Calculated properties

Task: estimate the r²SCAN+rVV10 result for monoclinic Rb$_6$Br$_5$F (C2/m).
Answer: m$_e$* 0.40 m_e

Task: estimate the r²SCAN+U result for monoclinic MnPo$_2$O$_6$ (P2$_1$/c).
Answer: m$_e$* 1.20 m_e

Task: estimate the r²SCAN+rVV10 result for K2CaCuBr5 (Cmc21).
Answer: m$_e$* 0.35 m_e

Task: estimate the r2SCAN result for baddeleyite-type scandium oxyfluoride.
Answer: m$_e$* 3.40 m_e

Task: estimate the r²SCAN+rVV10 result for rhombohedral ordered BaTe$_{0.5}$Se$_{0.5}$ (R$\bar{3}$m).
Answer: m$_e$* 0.40 m_e

Task: estimate the r²SCAN+rVV10 result for HgTe (Pnma).
Answer: m$_e$* 0.16 m_e
In the lab, HgTe (phase not stated) shows an electron mass of 0.03 m_e (bulk, approximate value).

Q: What does r²SCAN+rVV10 give for monoclinic K$_3$Pu$_2$ZrTe$_6$ (C2/m)?
A: The m$_e$* is 3.90 m_e.

Task: estimate the r²SCAN+rVV10 result for triclinic Tc$_3$Se$_4$Cl (P$\bar{1}$).
Answer: m$_e$* 1.30 m_e

Task: estimate the r²SCAN+rVV10 result for monoclinic RhGeS$_3$ (C2/m).
Answer: m$_e$* 0.53 m_e

Task: estimate the r²SCAN+rVV10 result for monoclinic Ba$_2$CaAl$_2$P$_4$ (C2/m).
Answer: m$_e$* 0.36 m_e

Task: estimate the r²SCAN+rVV10 result for cubic Cs$_2$CdGeCl$_6$ (Fm$\bar{3}$m).
Answer: m$_e$* 0.32 m_e

Task: estimate the r²SCAN+rVV10 result for C8H7ClN2 (C2/c).
Answer: m$_e$* 5.60 m_e

Q: What does r2SCAN give for rhombohedral BiMg$_2$RhO$_6$ (R3)?
A: The m$_e$* is 0.37 m_e.

Q: What does r²SCAN+rVV10 give for Tl2SrPuCl8 (P2/m)?
A: The m$_e$* is 15.00 m_e.

Q: What does r²SCAN+rVV10 give for C14H14Cl2N4Zn (P21)?
A: The m$_e$* is 5.30 m_e.

Task: estimate the r²SCAN+rVV10 result for monoclinic Cs$_3$KAu$_2$As$_2$ (Pm).
Answer: m$_e$* 0.41 m_e

Task: estimate the r²SCAN+U result for K2ZnNiF6 (Fm-3m).
Answer: m$_e$* 2.80 m_e

Task: estimate the r²SCAN+rVV10 result for trigonal Mg$_2$In$_2$SeS$_4$ (P$\bar{3}$m1).
Answer: m$_e$* 0.21 m_e

Q: What does r2SCAN give for tetragonal GaTiSbO$_6$ (P4$_2$nm)?
A: The m$_e$* is 1.10 m_e.

Q: What does r²SCAN+U+rVV10 give for NaMnBr4 (C2/c)?
A: The m$_e$* is 3.30 m_e.

Task: estimate the r2SCAN result for trigonal Ba$_3$MgRu$_2$O$_9$ (P$\bar{3}$m1).
Answer: m$_e$* 2.40 m_e

Task: estimate the r²SCAN+rVV10 result for C12H10CoKN10 (C2/c).
Answer: m$_e$* 24.00 m_e

Q: What does r2SCAN give for orthorhombic Rb$_2$HfO$_3$ (Cmcm)?
A: The m$_e$* is 0.45 m_e.

Q: What does r²SCAN+rVV10 give for SrPbSn2Br8 (P2/m)?
A: The m$_e$* is 0.66 m_e.